Computed values

Calculations on a neutral zinc vacancy (VZn) (site 2 of 3) in rhombohedral Zn3InAlO6 [R3m, No. 160] (33-atom cell) with PBEsol+D3(BJ) yield a total magnetization of the cell of 2 μB and a largest atomic spin magnetic moment of 0.442 μB.
Calculations on La2YNbO7 [Ama2] with SevenNet-0+D3(BJ) (machine-learned potential) yield a volume per atom of 14.3 Å3/atom.
With DFT-PBEsol, we obtain for a neutral gallium vacancy (VGa) in rhombohedral ScGaAl2O6 [R3, No. 146] (40-atom cell) a total magnetization of the cell of 3 μB and a largest atomic spin magnetic moment of 0.421 μB.
Calculations on Mn substituting for Al (site 1 of 3) in Ga5Al3N8 [P3m1] (11.1% Mn) with DFT-PBEsol yield a lattice parameter a of 3.164 Å, a unit-cell edge length c of 20.43 Å, an average nearest-neighbor distance at the 4-coordinate dopant site of 1.964 Å and a relative change in mean atomic volume of 0.403 %.